Simulation summary

Tl₂Pb₂S₃ (space group C2/m), +2% biaxial strain in (001), no Poisson relaxation by r2SCAN+rVV10 => lowest Γ-point phonon frequency excluding acoustic modes (imaginary reported as negative) 27.92 cm^-1
BaAg₂SiSe₂Te₂ (space group C2) by HSE (remark: without LO-TO splitting) => highest-frequency Γ mode without LO–TO splitting 422 cm^-1
ordered Ga₀.₇₅Al₀.₂₅Sb (space group Pmm2) by HSE => calculated lowest direct bandgap 1.028 eV
CrRh₄ (space group I4/m), under uniaxial strain of -1% in the [100] direction by rev-vdW-DF2 => average DOS within approximately ±0.2 eV of the Fermi level 1.129 states/eV per atom, spin polarization near the Fermi level 17.31 %, highest spin moment of any atom 1.879 μB